an O vacancy with added NH near the interface of SiO2 on the polar faces of GaN, 0.7 Å into the amorphous SiO2 from interface 1, the Ga face, (0001), of GaN against SiO2 by HSE06 (remark: one site in one model; shallow levels aren't counted) -> stable charge state q at E_F = E_V (GaN) 2 e, most stable defect charge when the Fermi energy is at the bottom of the GaN conduction band 0.00 e